Calculated properties

| crystal | space group | method | remark | formation energy [eV per atom] |
|---|---|---|---|---|
| CoPd5HfGe4 | Amm2 | PET-OMat-S (machine-learned potential) | - | -0.5 |
| Na2AgCl3 | Immm | mBEEF | doubtful: it includes the strain energy of another functional's geometry | -1.6 |
| ZrNb5Ir2 | P-4m2, tetragonal | MS1 | doubtful: it includes the strain energy of another functional's geometry | -0.5 |
| MgZn2O3 | Cc, monoclinic | MACE-MPA-0 (machine-learned potential) | - | -2.0 |
| Co6LiZnGa4 | I4/mmm, tetragonal | hybrid DFT (HSE06) | - | 0.1 |
| Pd5BiSe2 | I4/mmm, tetragonal | PET-MAD-S 1.6 (machine-learned potential) | doubtful: it includes the strain energy of another functional's geometry | -0.3 |
| PbTaNbV2O11 | R3m | OFR2 | - | -2.5 |
| In2Al5P2As5 | R3m, rhombohedral | AM05 | doubtful: it includes the strain energy of another functional's geometry | -0.4 |